Calculated properties

tetragonal MgBeSe2 (P-4m2) | TASK | effective mass of electrons 0.42 m₀
monoclinic ZnMg2N2 (C2/m) | optB86b-vdW | effective mass of electrons 0.19 m₀
BeCd2Hg2Te5 (P1) | mBEEF | effective mass of electrons 0.07 m₀
trigonal AlScYN3 (P3m1) | LAK | effective mass of electrons 0.34 m₀
MgHfIrAl (F-43m) | BEEF-vdW | effective mass of electrons 1.18 m₀
tetragonal Bi3O4Br (P4/mmm) | mTASK | effective mass of electrons 0.32 m₀
rhombohedral Hg4MgSSe4 (R3m) | HSE06 | effective mass of electrons 0.04 m₀
Au6TaNbS8 (P-4m2) | r2SCAN+D3(BJ) | effective mass of electrons 0.24 m₀
rhombohedral Sn2GeSi5 (R3m) | r²SCAN (remark: doubtful: the gap is so narrow that the bands may be inverted) | effective mass of electrons 0.29 m₀
orthorhombic Sr4SSe3 (Pmmm) | r²SCAN (remark: doubtful) | effective mass of electrons 0.40 m₀
triclinic KSeO4 (P-1) | r²SCAN | effective mass of electrons 1.48 m₀
monoclinic ThCdNa2Te4 (P2/m) | r²SCAN (remark: doubtful: two programs disagree under PBEsol) | effective mass of electrons 0.56 m₀